Computed values

[DFT-PBEsol] Ba1 Cd2 O2 S2 Sr1 [P3m1]: lowest optical phonon at the zone centre (negative if imaginary) = 49.39 cm⁻¹, mean electronic relative permittivity = 5.094, long-wavelength refractive index (mean over directions) = 2.257, birefringence (extraordinary less ordinary index) = -0.178